Computed values

| crystal | system | method | remark | result |
|---|---|---|---|---|
| *MoO₂Br₂ → *MoOBr₂ + *O on CH₃*-precovered Mo(321), 7.2 CH₃* nm⁻² | slab area 1.11 × 10⁻¹⁴ cm² per cell | rev-vdW-DF2 | this method missed its lab check on clean surfaces' barriers; the barrier may be too high, as the path starts above the reactants' lowest state; the layer rearranges into a higher form than its reference, and a lower one may exist; the search may have missed a lower arrangement of the layer | transition-state energy referenced to the vapor-phase reactant -2.73 eV; coverage-induced shift of the transition-state energy from its clean-surface value, both relative to the gas phase 3.52 eV |
| surface reaction H₂(a) → 2 H(a) on ruthenium (101̄5) precovered with 2.4 Me-amd per square nanometre | 1.69 nm² cell, Me-amd: N,N'-dimethylacetamidinate | RPBE//rev-vdW-DF2 | any barrier to entering the layer is left out | transition-state energy referenced to the vapor-phase reactant 0.58 eV |
| chd* → cyclo[CH₂CHCHCHCHCH]* + H* over iridium (111) precovered with 2.9 CH₂CHCH₂ adsorbates per nm² | 1.03 nm² cell, chd: 1,3-cyclohexadiene | optB88-vdW//rev-vdW-DF2 | the same calculation in rev-vdW-DF2 missed its lab check on clean surfaces' barriers; the layer rearranges into a higher form than its reference, and a lower one may exist; any barrier to entering the layer is left out | transition-state energy referenced to the vapor-phase reactant -0.92 eV |
| reaction HCOOH* → HCO* + OH* on Rh(211) precovered with 1.7 (MeCp) per nm² | slab area 1.78 × 10⁻¹⁴ cm² per cell | r2SCAN+rVV10//rev-vdW-DF2 | the same calculation in rev-vdW-DF2 missed its lab check on clean surfaces' barriers; the layer has a lower arrangement that the search missed; any barrier to entering the layer is left out; the slab's lower magnetic state isn't used | transition-state energy referenced to the vapor-phase reactant -0.65 eV |
| SiH₄* scission to SiH₃* + H* on Si-terminated IrSi (011) (axis convention b < a < c) precovered by 5.7 F nm⁻² | slab area 1.57 × 10⁻¹⁴ cm² per cell | r2SCAN+rVV10//rev-vdW-DF2 | the same calculation in rev-vdW-DF2 missed its lab check on clean surfaces' barriers; the layer has a lower arrangement that the search missed; the saddle has no imaginary mode on a rigid slab; the surface itself rearranges; the layer rearranges into a lower form than its reference | transition-state energy referenced to the vapor-phase reactant -1.54 eV |